Q: What does DFT-PBEsol give for La3YS6 (P3m1, No. 156) ((11-20)-plane biaxial strain: -0.5%)?
A: The static ε_r is 19.

Task: estimate the DFT (LDA) result for Ba2ScLiO4 (P4/mmm, No. 123).
Answer: static ε_r 24

Task: estimate the DFT-PBEsol result for Na2SrPbBr6 (R3, No. 146).
Answer: static ε_r 9

Task: estimate the DFT-PBEsol result for InGaAl2P3As (Cm, No. 8).
Answer: static ε_r 12

Task: estimate the DFT-PBEsol result for LuScB2O6 (R-3, No. 148).
Answer: static ε_r 13

Q: What does DFT-PBEsol give for LiGeNO (Pmmn, No. 59)?
A: The static ε_r is 22.

Task: estimate the DFT-r2SCAN result for CsKC8N6 (Cm, No. 8).
Answer: static ε_r 4

Task: estimate the DFT-r2SCAN result for Ga5Sc3N8 (P3m1, No. 156).
Answer: static ε_r 11

Q: What does DFT-PBEsol give for Nb2MoO8 (P1, No. 1)?
A: The static ε_r is 26.

Task: estimate the DFT-PBEsol result for ZnGa2SnN4 (I-42m, No. 121) (remark: doubtful).
Answer: static ε_r 12

Q: What does DFT-PBEsol give for ZnTe (zinc telluride) (R3m, No. 160) (remark: doubtful)?
A: The static ε_r is 11.
Measurements on ZnTe (zincblende, F-43m) find a static permittivity of 10.3.

Task: estimate the DFT-PBEsol result for MgCd3S2Te2 (Amm2, No. 38) (remark: doubtful).
Answer: static ε_r 10

Q: What does DFT-r2SCAN give for MgZnHgO3 (P2/m, No. 10) (+2% uniaxial deformation along [001], cell otherwise fixed)?
A: The static ε_r is 15.

Q: What does DFT-r2SCAN give for rhombohedral C3S (R3m, No. 160) (uniaxial strain ε = -0.5% along [0001])?
A: The static ε_r is 9.

Q: What does DFT-r2SCAN give for Mg4InGaSb2N8 (Pm, No. 6)?
A: The static ε_r is 9.

Task: estimate the DFT-r2SCAN result for RbScPH (P63mc, No. 186).
Answer: static ε_r 8